Ca2LaYIr2Zn2 in C2 was studied in r²SCAN+SOC (remark: doubtful: it includes the strain energy of another functional's geometry), where its ΔE_mix vs. Amm2 CaLaIrZn and Amm2 CaYIrZn equals 0.433 meV per atom.